DFT results

PW6B95-D3(BJ)//ωB97X-D3(BJ) predicts that the encounter complex for gas-phase conversion of MoO2Cl2 and Ga(CH3)3 into MoO2(CH3)Cl and Ga(CH3)2Cl by ligand exchange (spin singlet) (remark: not checked against measurements) has a H − H(separated reactants) at 298 K of -27.1 kJ mol⁻¹.
PBE0-D3(BJ)//ωB97X-D3(BJ) predicts that the encounter complex for gas-phase conversion of MoHCl3 and SiH4 into MoH2Cl2 and SiH3Cl by ligand exchange (total spin 1) (remark: not checked against measurements) has a H − H(separated reactants) at 298 K of -13.9 kJ mol⁻¹.